Crystal; Symmetry; System; Method; Remark; Result
Cr1 Te2; Pnnm, #58; biaxial ε∥ = +0.5%, (001) plane; PBEsol+DMFT; not the ground state; "long-time d-shell moment in the paramagnet (maximum over sites) 2.641 μB; highest instantaneous on-site magnetic moment of the d electrons 3.052 μB"
C4 Fe1 O4; Ibam, #72; -; PBEsol+DMFT; -; "long-time d-shell moment in the paramagnet (maximum over sites) 0.069 μB; highest instantaneous on-site magnetic moment of the d electrons 1.509 μB"
Ba2CoZnO2S2; P3m1; +1.2% biaxial strain in the (0001) plane; PBEsol+DMFT; -; "long-time d-shell moment in the paramagnet (maximum over sites) 2.827 μB; highest instantaneous on-site magnetic moment of the d electrons 2.862 μB"
La1 P2 Ti1; R-3m, #166; -; PBEsol+DMFT; -; "long-time d-shell moment in the paramagnet (maximum over sites) 0.149 μB; highest instantaneous on-site magnetic moment of the d electrons 1.551 μB; quasiparticle mass renormalisation 1.134"
A15 Nb3Sn; Pm-3n; -1% biaxial strain in the (110) plane; PBEsol+DMFT; -; "long-time d-shell moment in the paramagnet (maximum over sites) 0.180 μB; highest instantaneous on-site magnetic moment of the d electrons 1.746 μB; quasiparticle mass renormalisation 1.130"
Ni6 Pd3 Pt1; Pm, #6; Pm-type order, 54% pairs of dissimilar atoms; PBEsol+DMFT; -; "long-time d-shell moment in the paramagnet (maximum over sites) 0.550 μB; highest instantaneous on-site magnetic moment of the d electrons 1.060 μB; quasiparticle mass renormalisation 2.661"
Hf1 Mo1 N4 Zr2; C2, #5; -; PBEsol+DMFT; -; "long-time d-shell moment in the paramagnet (maximum over sites) 0.194 μB; highest instantaneous on-site magnetic moment of the d electrons 1.639 μB; quasiparticle mass renormalisation 1.117"
CrMnO2F2; Cmmm; -; PBEsol+DMFT; -; "long-time d-shell moment in the paramagnet (maximum over sites) 3.936 μB; highest instantaneous on-site magnetic moment of the d electrons 3.997 μB"